hybrid DFT (HSE06) predicts that Pt2Ga2Sn (P-3m1) has a lowest optical phonon frequency at Γ (imaginary shown as negative) of 52.38 cm-1. HSE06+D3(BJ) predicts that oxammite (C2H10N2O5) (at a pressure of 2 GPa) has a lowest optical phonon frequency at Γ (imaginary shown as negative) of 73.14 cm-1. DFT (r2SCAN) predicts that Fe3GaCd2 (P4/mmm) has a lowest optical phonon frequency at Γ (imaginary shown as negative) of 60.21 cm-1. PET-MAD-S 1.6 (machine-learned potential) gives Ga2AlN2P (Imm2) a lowest optical phonon frequency at Γ (imaginary shown as negative) of 162.9 cm-1. hybrid DFT (HSE06) predicts that hexagonal Al1 Au1 Nb1 (P6_3/mmc, hexagonal) has a lowest optical phonon frequency at Γ (imaginary shown as negative) of 66.32 cm-1. rev-vdW-DF2 predicts that tetragonal H8 Si1 (I-4m2, tetragonal) (at a pressure of 1 GPa) has a lowest optical phonon frequency at Γ (imaginary shown as negative) of 94.34 cm-1. MACE-MPA-0 (machine-learned potential) predicts that tetragonal Bi2 Cl1 Gd1 O4 (P4/mmm, tetragonal) has a lowest optical phonon frequency at Γ (imaginary shown as negative) of 54.63 cm-1. DFT (PBEsol) predicts that Ta4Mn (I4/m) has a lowest optical phonon frequency at Γ (imaginary shown as negative) of 120.9 cm-1. DFT (PBEsol) gives HfGeO4 (Cmmm) a lowest optical phonon frequency at Γ (imaginary shown as negative) of 132.1 cm-1, an average ε∞ of 4.688 and a long-wavelength refractive index n∞ averaged over polarisation directions of 2.165. PET-OMat-S (machine-learned potential) predicts that tetragonal As3 K1 Zn4 (P4/mmm, tetragonal) has a lowest optical phonon frequency at Γ (imaginary shown as negative) of 52.54 cm-1. SevenNet-0 (machine-learned potential) predicts that CaPdPO6 (P312) has a lowest optical phonon frequency at Γ (imaginary shown as negative) of 139.6 cm-1. PET-OMat-S (machine-learned potential) gives Y2Hf3NbRh6 (I4mm) a lowest optical phonon frequency at Γ (imaginary shown as negative) of 49.10 cm-1. MACE-MPA-0 (machine-learned potential) predicts that SrCaNb2O6 (P4/mmm) has a lowest optical phonon frequency at Γ (imaginary shown as negative) of -124.9 cm-1. SevenNet-0 (machine-learned potential) predicts that orthorhombic La4 Sb1 Se2 Si1 (Imma, orthorhombic) has a lowest optical phonon frequency at Γ (imaginary shown as negative) of 44.72 cm-1. PET-OMat-S (machine-learned potential) predicts that orthorhombic B2 Fe5 Ti1 (Immm, orthorhombic) has a lowest optical phonon frequency at Γ (imaginary shown as negative) of 109.0 cm-1. DFT (r2SCAN) predicts that orthorhombic Hf1 Si4 Ti2 W1 (Pmm2, orthorhombic) has a lowest optical phonon frequency at Γ (imaginary shown as negative) of 41.84 cm-1.